Calculated properties

compound & symmetry & functional & result \\
\hline
RuSbO₄ & P2₁/c & r²SCAN & elastic constant C44 137 GPa; elastic constant C55 116 GPa; elastic constant C66 185 GPa; elastic constant C15 42.1 GPa; elastic constant C25 -30.5 GPa; elastic constant C35 54.1 GPa \\
La7In3 & Immm & r²SCAN & width of the energy range where the principal components of Re ε differ in sign 0.00 eV; average interband dielectric loss factor ε″ over the 800–2500 nm band 44 \\
BaMg₂IrIn & P4/mmm & r²SCAN & CIE L* 72; CIELAB a* (+ red, − green) -3; CIELAB b* -5; CIELAB chroma 6 \\
VSbS2 & C2/c & r²SCAN & magnitude of CQ(Sb) 346 MHz; highest Sb NQR frequency 104 MHz; electric field gradient Vzz at S 5.59 ×10²¹ V/m²; EFG asymmetry (S) 0.19; magnitude of CQ(S) 9.38 MHz; highest S NQR frequency 4.72 MHz \\
ZrIr₃ & P6₃/mmc & r²SCAN & absorption cross section per particle volume (C_abs/V) for a small sphere immersed in water, 400 to 700 nm 9.2 μm²/μm³; absorption cross section per particle volume (C_abs/V) for a small sphere immersed in water, 700 to 1350 nm 4.7 μm²/μm³ \\
NiIr₂S₄ & Fd-3m & r²SCAN & cell volume per atom 17 Å^3/atom \\
K2MoF5 & C2/c & r2SCAN+U & maximum local spin magnetic moment μ_spin within a sphere 1.73 μ_B; average spin splitting in the highest 1 eV of occupied states 0.003 eV; avg. spin splitting (CBM to CBM + 1 eV) 0.008 eV; energy by which the best altermagnetic configuration is favored over the best non-altermagnetic one 0.0 meV per magnetic atom \\
Cu2NiSnO4 & P2/m & r2SCAN+U shifted to the HSE06 gap & zero-frequency electronic refractive index 2.20; high-frequency dielectric constant 4.82; index of refraction n for 589 nm light 2.30; long-wavelength birefringence 0.207; Δn at 589 nm 0.270; photon energy at which the direct absorption coefficient reaches 1 μm⁻¹ 3.19 eV \\